First-principles data

| compound | symmetry | case | method | remark | result |
|---|---|---|---|---|---|
| YSc3O6 | Ia-3, cubic | Sc self-interstitial | r²SCAN with HSE06 band edges | further charges may be stable | N_unpaired (q = +3) 0.00; N_unpaired (q = +2) 1; N_unpaired (q = +1) 2; N_unpaired (q = 0) 1; N_unpaired (q = -1) 0.00 |
| Ba2SiSe4 | P21/m, monoclinic | Br incorporated on the Se sublattice, 2e Wyckoff site, (x, y, z) = (0.64, 0.25, 0.95) | r²SCAN+rVV10 with HSE06 band edges | - | N_unpaired (q = +1) 0.00; N_unpaired (q = 0) 1; N_unpaired (q = -1) 0.00 |
| SrGa2Si2O8 feldspar | - | Cr incorporated on the Ga sublattice, 8f site at (0.13, 0.07, 0.88) | r²SCAN with HSE06 band edges | - | N_unpaired (q = +3) 0.00; N_unpaired (q = +2) 1; N_unpaired (q = +1) 2; N_unpaired (q = 0) 3; N_unpaired (q = -1) 4; N_unpaired (q = -2) 3 |
| LiHo3Ge2O8F2 | C2/c, monoclinic | Li vacancy | r²SCAN with HSE06 band edges | further charges may be stable | N_unpaired (q = 0) 1; N_unpaired (q = -1) 0.00 |
| AgAsTeO6 | P-31c, trigonal | N incorporated on the O sublattice | r²SCAN with HSE06 band edges | - | N_unpaired (q = 0) 1; N_unpaired (q = -1) 0.00 |
| 3R-WSe2 | - | Se vacancy, position 3a, x/a = 0, y/b = 0, z/c = 0.25 | r²SCAN+rVV10 with HSE06 band edges | - | N_unpaired (q = 0) 0.00; N_unpaired (q = -1) 1 |
| bixbyite In2O3 | Ia-3 | In vacancy, site 24d at 0.28 0 0.25 | r²SCAN with HSE06 band edges | further charges may be stable | N_unpaired (q = -3) 0.00 |
| Rb2SrThS4 | P2/m, monoclinic | Rb on the Sr site | r²SCAN+rVV10 with HSE06 band edges | further charges may be stable | N_unpaired (q = 0) 1; N_unpaired (q = -1) 0.00 |